{"compound": "tetragonal (P4mm) PbZr0.5Ti0.5O3(001) sandwiched between short-circuited Cr(001) electrodes", "system": "16 cation planes thick, ending in (Zr,Ti)O2 below and PbO above, ordered alloy, bcc Cr strained to fit the film, abrupt single-domain model, polarized away from the top interface", "method": "r²SCAN+rVV10", "remark": "not checked against measurements; sensitive to spin; carriers spilled into the film in r2SCAN+rVV10, so barriers and fields reflect a pinned band edge, not the interface", "electric displacement field in the film's middle [μC/cm²]": 83.1}
{"compound": "a shorted capacitor of wurtzite ZnO (0001) between Hf(0001) electrodes", "system": "8 cation planes thick, hcp Hf strained to fit the film, single domain", "method": "r²SCAN+rVV10", "remark": "not checked against measurements; an interface reacted; sensitive to the k-mesh; a band edge is near the Fermi level in r2SCAN+rVV10, so carriers may spill into the film", "electric displacement field in the film's middle [μC/cm²]": 86.5}